## bixbyite In₂O₃ (#206), point defect Br_O, total magnetic moment 1 μB for q = +2 and 0 μB for q = +1
r²SCAN results
remark: one charge would lose its carrier to a band; the host also self-traps holes; such energies were too low in their lab check
vertical photoionization energy (hole release from charge +2): 0.72 eV

## ZrHfO₄ (#7), point defect Al_Hf, total magnetic moment 2 μB for q = +1 and 1 μB for q = 0
HISS results
remark: the same atoms are lower as another defect; the host also self-traps holes; such values missed their lab check
vertical photoionization energy (hole release from charge +1): 2.40 eV

## tetragonal SrTiO3 (I4/mcm), W on Ti's site, net spin 0 μB at charge +2 and 1 μB at charge +1
r²SCAN results
remark: one charge would lose its carrier to a band; depends on the cell's size; may include a distortion of the host itself; such energies were too low in their lab check
vertical photoionization energy (electron release from charge +1): 0.26 eV
vertical emission energy if radiative (hole capture at charge +1): 2.04 eV

## sphalerite-type CdTe, point defect Cr_Cd, total magnetic moment 4 μB for q = 0 and 5 μB for q = -1
r²SCAN results
remark: such energies were too low in their lab check
vertical photoionization energy (electron release from charge -1): 0.25 eV
vertical emission energy if radiative (hole capture at charge -1): 0.93 eV

## low quartz (SiO₂), point defect Bᵢ, spin magnetic moments of 1 and 0 μB in charge states 0 and -1, respectively, metastable in charge state -1
HSE results
remark: one charge is never the lowest (negative U); a lower electronic state was found; such energies were too low in their lab check
vertical photoionization energy (electron release from charge -1): 4.34 eV
vertical emission energy if radiative (hole capture at charge -1): 3.48 eV